DFT results

PBEsol+SOC gives Mg3Pb3Se5Te in P3m1 (on the lattice of Mg3Cd3Se5Te) a calculated lowest direct bandgap of 0.959 eV.
mBJ gives In<sub>2</sub>BiSbS<sub>6</sub> in Pmn2<sub>1</sub>, No. 31 (ε<sub>biax</sub> = +0.75% in the (100) plane) a calculated lowest direct bandgap of 2.360 eV.
PBEsol predicts that half-Heusler MgPtSb in F-43m (-1% biaxial strain in the (110) plane) has a volume per atom of 20.4 Å^3/atom.
DD-RSH-CAM gives Mg2ZnCdPt2O8 in Imm2 (+1% uniaxial strain along [010], other dimensions held) a calculated lowest direct bandgap of 3.977 eV.
HSE12s gives TiCuAg in I4mm, No. 107 a calculated band-gap energy of 0.00 eV.
r²SCAN gives ZrGaSi2 in I4/mmm a mean density of states in a window of roughly ±0.2 eV centred on E<sub>F</sub> of 0.528 states/eV per atom and an average band velocity magnitude at E<sub>F</sub> of 5.098 10⁵ m/s.
r²SCAN predicts that Ta<sub>2</sub>Si<sub>3</sub>C<sub>4</sub>Ge in I-4m2, No. 119 (ε<sub>biax</sub> = -3% in the (110) plane) has a unit cell dimension a of 3.313 angstrom, a c lattice constant of 24.22 angstrom, a ρ<sub>calc</sub> of 7.097 g cm⁻³, a mean nearest-neighbour distance of 1.981 angstrom, a shortest center-to-vertex distance in the Ta coordination polyhedron of 2.068 angstrom and a distance from tantalum to the furthest atom in its first coordination sphere of 2.078 angstrom.
WC predicts that LiZnAs in P63/mmc has a volume per atom of 17.8 Å^3/atom.